Q: What does r2SCAN-D4/SMD//B3LYP-D4 give for the cleavage of the Ge–O bond by H2O2 (O–O bond retained) in water for the Ge(OGeH3)2(OH)-OGeH3 cluster model of GeO2 (plus 3 explicit H2O, etchant conc. 1 M, proceeding associatively) (remark: this method missed its lab check; the change with temperature is unreliable)?
A: The log10(k_Eyring/s⁻¹) per bond at 80 °C with 1 mol/L etchant is 4.7.

Q: What does r2SCAN-D4/SMD//B3LYP-D4 give for hydrolysis by water of the Si-Si bond of SiH3-SiH3 in aqueous solution (cluster model of silicon) (etchant at 1 mol/L, no additional explicit waters, direct adduct-free path) (remark: this method missed its lab check; the change with temperature is unreliable)?
A: The log10 of the per-bond transition state theory rate in s⁻¹ at 80 °C in pure H2O is -13.5 and the log10 of the per-bond transition state theory rate in s⁻¹ at 160 °C in pure H2O is -9.3.

Q: What does r2SCAN-D4/SMD//B3LYP-D4 give for aqueous-phase scission of the silicon–germanium bond in SiH2(GeH3)-GeH3 (a molecular model for SiGe) by the F⁻ ion (no further explicit waters, etchant at 1 mol/L, associative path) (remark: this method missed its lab check; the change with temperature is unreliable; rough, as its top isn't a saddle; with so few waters the barrier may be far off; ωB97M-V's barriers for Ge and SiGe are far above those from measured etch rates)?
A: The log10(k_Eyring/s⁻¹) per bond at 80 °C with 1 mol/L etchant is 8.2.

Task: estimate the r2SCAN-D4/SMD//B3LYP-D4 result for Ge(OH)3-OH(aq) hydrolysis via Ge–O scission (in neat water with 3 additional explicit waters, associative route) (remark: this method missed its lab check; the change with temperature is unreliable).
Answer: log10 of the per-bond transition state theory rate in s⁻¹ at 80 °C in pure H2O 4.8 and log10 of the per-bond transition state theory rate in s⁻¹ at 160 °C in pure H2O 4.5

Task: estimate the ωB97M-V/C-PCM//B3LYP-D4 result for the acidic hydrolysis of Si(SiH3)3–Br (a cluster model for Si after halogen-based etching) at its Si–Br bond by H3O⁺ in water (+1 explicit H2O, [etchant] = 1 M, associative route) (remark: this method missed its lab check; the change with temperature is unreliable; rough, as its top isn't a saddle; with so few waters the barrier may be far off).
Answer: log10(k_Eyring/s⁻¹) per bond at 80 °C with 1 mol/L etchant -6.2 and log10(k_Eyring/s⁻¹) per bond at 160 °C with 1 mol/L etchant -4.1

Task: estimate the PBE0-D3(BJ)/SMD//B3LYP-D4 result for the aqueous cleavage of the Ga-O bond of [Ga(OH)3-OSi(OH)3]⁻ (a cluster model of a silicate of Ga) by H3PO4 (3 further explicit waters, etchant at 1 mol/L, a path on which the metal first binds the new group) (remark: this method missed its lab check; the change with temperature is unreliable; the metal has fewer neighbors than in many solids, so may react far more easily than its film; the metal may hold too few waters; ωB97M-V's barriers on metals are below measured ones; forms with a further bridge, which can be much lower, were left out).
Answer: log10(k_Eyring/s⁻¹) per bond at 80 °C with 1 mol/L etchant 7.0 and log10(k_Eyring/s⁻¹) per bond at 160 °C with 1 mol/L etchant 8.1

Q: What does PBE0-D3(BJ)/SMD//B3LYP-D4 give for HF attack on the germanium model cluster Ge(GeH3)(OH)2-GeH3 with Ge–Ge bond rupture in aqueous solution (plus 6 explicit H2O, etchant conc. 1 M, proceeding associatively) (remark: this method missed its lab check; the change with temperature is unreliable; ωB97M-V's barriers for Ge and SiGe are far above those from measured etch rates)?
A: The log10(k_Eyring/s⁻¹) per bond at 80 °C with 1 mol/L etchant is -7.6.

Task: estimate the ωB97M-V/C-PCM//B3LYP-D4 result for the oxidation of the Si–H bond in the silicon cluster model SiH2(SiH3)–H by aqueous H2SO5 (+3 explicit H2O, [preassociated etchant] = 1 M, one-step oxidation) (remark: this method missed its lab check; the change with temperature is unreliable; B3LYP-D4 and ωB97M-V disagree, so the saddle may be misplaced; probably too high, as this functional overestimates saddles with a long O-O bond).
Answer: log10 of the Eyring rate constant per bond (s⁻¹) at 80 °C and 1 M preassociated etchant -9.7 and log10 of the Eyring rate constant per bond (s⁻¹) at 130 °C and 1 M preassociated etchant -7.7